Computed values

1. TiSe3 in P21/m, monoclinic: HSE06+SOC intrinsic electron or hole concentration at 300 K 4.7e+15 cm⁻³, intrinsic electron or hole concentration at 600 K 1.3e+18 cm⁻³, intrinsic electron or hole concentration at 900 K 1.1e+19 cm⁻³
2. Sb2TeS2 in R-3m, rhombohedral: HSE06+SOC intrinsic electron or hole concentration at 600 K 4.3e+15 cm⁻³, intrinsic electron or hole concentration at 900 K 3.3e+17 cm⁻³